| Formula | Theory | Remark | Energy barrier for the surface reaction from the adsorbed initial state [eV] |
|---|---|---|---|
| the reaction SiCl2I* → SiCl2* + I* on Si-terminated C49-TiSi2(021) (axes a < c < b) | r2SCAN+rVV10//rev-vdW-DF2 | the same calculation in rev-vdW-DF2 missed its lab check; the surface itself rearranges; a bond is so stretched that an adsorbate may be little more than its pieces | 0.36 |